| crystal | symmetry | case | theory | principal ¹³C hyperfine value (smallest in size) [MHz] | principal ¹³C hyperfine value (middle in size) [MHz] | principal ¹³C hyperfine value (largest in size) [MHz] | core-polarization part of the isotropic ¹³C hyperfine coupling [MHz] |
|---|---|---|---|---|---|---|---|
| C | Fd-3m, No. 227 | Ge_C-V_C, charge 0, spin 1, about D3d symmetry, nucleus: C with 4 C at 1.53 to 1.56 Å, 1.53 Å from the atom with the most spin, mean of 6 alike | HSE06 hybrid DFT | -3.58 | -4.89 | -5.00 | 0.31 |
| 3C-SiC | F-43m | B on Si's site next to C on Si's site, 3C polytype, charge 0, spin 1/2, about Cs symmetry, nucleus: C with 4 C at 1.57 to 1.68 Å, part of the defect, 1.57 Å from the atom with the most spin | HSE06 hybrid DFT | -22.4 | -24.1 | -24.9 | 2.71 |